* gas-phase dissociative ionization e⁻ + CoCp(CO)(SMe2) → Co(CO)(SMe2)⁺ + Cp + 2 e⁻: B2GP-PLYP-D3(BJ)//ωB97X-D3(BJ) (remark: not checked against measurements; a ground state's spin is unsure) thermochemical threshold energy at 0 K 9.85 eV
* germanium vacancy (V_Ge) near the interface of SiO2 with (001)-oriented Si0.5Ge0.5 biaxially strained to match silicon, 6.4 Å into the Si0.5Ge0.5 from interface 1, at a site bonded to 2 Ge + 2 Si: HSE06 (remark: one site in one model; shallow levels aren't counted; a nearby site is lower; a lower state of another sort isn't counted) stable charge with the Fermi level at the VBM of Si0.5Ge0.5 0.00 e, stable charge with the Fermi level at the CBM of Si0.5Ge0.5 -2 e
* β-Si3N4(0001) surface with 6.0 NH2/nm² and 6.0 NH/nm², reaction Al-N-H* + TiCl4 → Al-N-TiCl3* + HCl (next cycle's ligand exchange; following N-H* + AlMe3 → N-AlMe2* + CH4 and then N-AlMe2* + NH3 → N-AlMe(NH2)* + CH4 and then N-AlMe(NH2)* + NH3 → N-Al(NH2)2* + CH4; the grafted Al is bonded to one N and two NH2 of the surface), 1.50 nm² cell: rev-vdW-DF2//r2SCAN+rVV10 (remark: r2SCAN+rVV10 missed its lab check on barriers) activation barrier (from the adsorbed state) 1.13 eV, transition-state energy (relative to the separated reactants) -0.78 eV, reverse barrier (from the adsorbed products) 0.31 eV, overall barrier (largest rise from any state to a later one, desorption included) 1.17 eV
* reaction Rh(EtCp)(cod)* → Rh(cod)* + (EtCp)* on Rh(111) precovered with 5.7 CO per nm², 1.57 nm² cell, cod: 1,5-cyclooctadiene: harmonic transition-state theory on RPBE//rev-vdW-DF2 (remark: any barrier to entering the layer is left out; the saddle is mainly another motion than the bond's breaking; may be too fast, as any rise to the separated fragments isn't counted) log10 of the reaction probability per collision from the gas (300 °C, if the layer doesn't block it) -7.8
* H interstitial defect in the vicinity of the orthorhombic HfO2(100)/a-SiO2 interface, 3.5 Å into the orthorhombic HfO2 from interface 1, bonded to 1 O at charge +1, bonded to 3 Hf at charge -1, Fermi level at the VBM of orthorhombic HfO2, against H2 molecules: HSE06 (remark: one site in one model; the H stays a proton, with its electrons on the stack's own atoms; not checked against measurements) formation energy (charge 0) 2.83 eV
* reaction Al(N(CH3)2)2(Cp)* → Al(N(CH3)2)(Cp)* + N(CH3)2* on Al/Cu-terminated θ-CuAl2(101): harmonic transition-state theory on r2SCAN+rVV10//rev-vdW-DF2 (remark: the same calculation in rev-vdW-DF2 missed its lab check on barriers; the surface itself rearranges) log10 of the forward rate constant in s⁻¹ (200 °C) 8.8, log10 of the forward rate constant in s⁻¹ (300 °C) 9.7, log10 of the forward rate constant in s⁻¹ (400 °C) 10.3
* rutile germanium dioxide in P42/mnm, #136, Ag_i center, in the lowest form on its migration path: GGA-PBEsol (remark: not checked against measurements) relaxation volume (charge +2, Fermi level at the valence band top) 23.7 Å³, relaxation volume (charge +2, Fermi level at the conduction band bottom) 40.1 Å³
* w-aluminum nitride, Ge_Al-Y_Al pair, charge 0, spin 1/2, about C1 symmetry, nucleus: Al with 4 N at 1.83 to 1.91 Å, 3.19 Å from the atom with the most spin: HSE06 (remark: this charge is never the stable one) quadrupole coupling eQVzz/h of ²⁷Al 3.34 MHz, field-gradient asymmetry η 0.88, net spin on the atom (in its Voronoi cell) 0.009 electrons, net s spin on the atom (in its PAW sphere) 0.001 electrons, net p spin on the atom (in its PAW sphere) 0.002 electrons, net d spin on the atom (in its PAW sphere) 0.002 electrons
* gas-phase oxidative addition Ru(CH3)Cp(CO) + CH4 → RuH(CH3)2Cp(CO): r2SCAN-D4//ωB97X-D3(BJ) (remark: the same calculation in ωB97M-V missed its lab check on transition metals' reaction enthalpies; a species has a lower, rearranged form; the path may end in a higher isomer of the product) reaction enthalpy at 298 K -9.8 kJ/mol
* amorphous In-Ga-Zn-O (In:Ga:Zn = 3:1:1), In atom (bonded to 6 O; 3.47 Å from the defect) at interstitial H (charge -1; as H on metal; nearest metals Zn at 1.6 Å, In at 1.9 Å, In at 3.0 Å, In at 3.4 Å and In at 3.5 Å): HSE06 on r2SCAN geometries (remark: such values missed their lab check, which had only other elements; a learned potential made the glass; usually not the lowest form at this charge) quadrupole coupling C_Q of ¹¹⁵In -148 MHz
* Cu substituting for one Ti atom in the first layer of the Ti(0001) surface: rev-vdW-DF2 (remark: this method missed its lab check on pure metals; magnetic, but relaxed without spin) substitution energy (Cu taken from solid Cu, Ti returned to solid Ti) -0.41 eV, segregation energy (from the like site 4.5 Å deep, negative if this site is favored) -0.42 eV
* Mn diffusion along the coincidence interface of Cu(111) with Al-terminated wurtzite AlN(0001), matched at 13:9 surface cells, rotated by 13.9°, AlN strained by -2.2% and -2.2%: GGA-PBEsol (remark: the same calculation in r2SCAN missed its lab check; an idealized interface) migration barrier of the pair of substitutional Mn and a vacancy on Cu sites (along [-101]) 0.85 eV, migration barrier of the pair of substitutional Mn and a vacancy on Cu sites (along [1-21]) 0.85 eV
* amorphous In-Ga-Zn-O (In:Ga:Zn = 1:3:6), Zn atom (bonded to 4 O; 2.60 Å from the defect) at interstitial H (charge -1; as H on metal; nearest metals Zn at 1.6 Å, Zn at 1.8 Å, Zn at 2.6 Å, Ga at 2.9 Å and Ga at 3.4 Å): LAK on r2SCAN geometries (remark: such values missed their lab check; a learned potential made the glass; usually not the lowest form at this charge; includes a lasting rearrangement of the glass; the sign means little, as η is near 1) quadrupole coupling C_Q of ⁶⁷Zn 35.6 MHz
* a-Ga2O3, O atom (bonded to 3 Ga at 1.80 to 1.89 Å), defect-free, quenched sample 8: r2SCAN with semicore states (remark: such values missed their lab check; a learned potential made the glass) quadrupole coupling C_Q of ¹⁷O 4.47 MHz
* the reaction HCOOH* → HCOO* + H* on Ru(10-15) precovered with 1.8 (EtCp) per nm², 1.69 nm² cell: harmonic transition-state theory on RPBE//rev-vdW-DF2 (remark: any barrier to entering the layer is left out) log10 of the reaction probability per collision from the gas (300 °C, if the layer doesn't block it) -2.5
* theta-alumina, Mg_Al center, charge +1, spin 1, on the Al site with 6 O at a mean 1.93 Å, about Cs symmetry, nucleus: O with 2 Al at 1.83 to 1.97 Å and 1 Mg at 2.11 Å, with the most spin, mean of 2 alike: PBEsol on HSE06 geometries isotropic ¹⁷O hyperfine coupling a -9.54 MHz, axial ¹⁷O hyperfine coupling b (A∥ = a + 2b) -34.8 MHz, quadrupole coupling eQVzz/h of ¹⁷O -6.65 MHz, net spin on the atom (in its Voronoi cell) 0.472 electrons